DFT results

Experimentally, NaOH (rhombic, Cmcm) has a formation enthalpy of -425 kJ/mol (298 K). At the RPBE level, NaOH (caustic soda) in Pbcm shows a formation energy of -1.28 eV per atom.
At the r2SCAN level, Li₂Pd₃SSe₈ in R3̄m shows a density of states within about 0.4 eV of the Fermi level of 0.455 states/eV per atom.
According to PET-MAD-S 1.6 (machine-learned potential), scandium indium aluminum nitride (ScIn₄AlN₆) in Cm (+2% uniaxial strain along [100]) has a volume of 14.6 Å³ per atom.
At the PET-OMat-S (machine-learned potential) level, potassium iron chloride (K₃Fe₂Cl₇) in I4/mmm shows a shear modulus (Hill average) of 10.42 GPa, a Young's modulus (Hill average) of 26.98 GPa, an elastic constant C11 of 34.72 GPa, an elastic constant C12 of 12.17 GPa, an elastic constant C13 of 16.32 GPa and an elastic constant C33 of 38.41 GPa.
According to PBEsol, antiperovskite AlNTi₃ (-0.75% biaxial strain in the (001) plane) has a volume of 13.6 Å³ per atom.
At the PBEsol level, ordered Ba₀.₅Sr₀.₅Zr₀.₅Ti₀.₅O₃ in Pmm2 (+1.5% uniaxial strain along [001]) shows an energy relative to the unstrained cell of 1.363 meV/atom and a uniaxial stress, positive in tension of 2.264 GPa.
At the r2SCAN level, ordered AlP₀.₂₅As₀.₇₅ in Pmm2 (-2.4% biaxial strain in the (001) plane) shows a computed band gap of 1.41 eV.
At the PBE+D3(BJ) level, ordered GaTe₀.₂₅Se₀.₆₂₅S₀.₁₂₅ in Pm shows an electron effective mass of 0.12 electron masses.
According to PBE, sodium lithium selenide (NaLiSe) in F4̄3m (-0.75% biaxial strain in the (001) plane) has an electron effective mass of 0.26 electron masses.
Experimentally, unstrained GeSe (orthorhombic, Pnma) has a band gap of 1.16 eV. According to rVV10, orthorhombic germanium(II) selenide (+2% biaxial strain in the (100) plane, other dimensions held) has a computed band gap of 0.91 eV.
At the PBEsol level, InGaSb2 in P3m1 (remark: doubtful) shows a density of states within about 0.2 eV of the Fermi level of 0.029 states/eV per atom.
At the MACE-MPA-0 (machine-learned potential) level, SnSiO4 in C2 shows a bulk modulus of 35 GPa.
According to WC, ordered In₀.₇₅Ga₀.₂₅P₀.₂₅As₀.₇₅ in Pmm2 has a lowest optical phonon at the zone centre (negative if imaginary) of 43.47 cm⁻¹.
According to PBEsol, ordered Mg₀.₅Zn₀.₅O in R3m has a density of 4.275 g/cm³ and a mean distance to the nearest neighbour of 1.967 Å.
At the PBE level, Ag₂Cd intermetallic in I4/mmm shows a density of states within about 0.2 eV of the Fermi level of 0.283 states/eV per atom.
According to vdW-DF, CMo₂Nb₂O₃ in P3m1 has a formation energy of -1.09 eV per atom.
At the r2SCAN level, ordered Ga₂S₁.₅Te₁.₅ in Immm (at 1 GPa) shows a volume of 21.9 Å³ per atom.
At the GW (G0W0@PBE) level, ordered GaSe₀.₇₅S₀.₂₅ in P3m1 (-3.6% biaxial strain in the (0001) plane, other dimensions held) shows a computed band gap of 1.91 eV.
At the LDA level, CdSSeSn in P4/mmm shows a formation energy of -0.47 eV per atom.
According to r2SCAN, ordered Hf₀.₂₅Zr₀.₅Ti₀.₂₅O₂ in C222 (+1.6% uniaxial strain along [001]) has a computed smallest direct gap of 3.397 eV.
At the PBEsol level, hcp titanium (remark: without LO-TO splitting) shows a highest zone-center phonon of 194 cm⁻¹.
At the PBE level, AsGa₂N in P3m1 shows a volume of 17.4 Å³ per atom.
According to r2SCAN, calcium manganese silicide (CaMnSi) in P4/nmm (remark: doubtful: it includes the strain energy of another functional's geometry) has a formation energy of -0.36 eV per atom.
According to PBEsol, Fe₅Pt₃Ni₂ intermetallic in P4/mmm (at 2.5 GPa) has a change in volume of -1.112 %.